Calculated properties

Fe3As (space group Pm-3n), Si incorporated on the As sublattice (SiAs), 1 of 8 replaced; PBEsol+DMFT; maximum long-time d-shell magnetic moment in the paramagnetic phase 1.586 μ_B; maximum short-time (τ = 0) d-shell moment 2.232 μ_B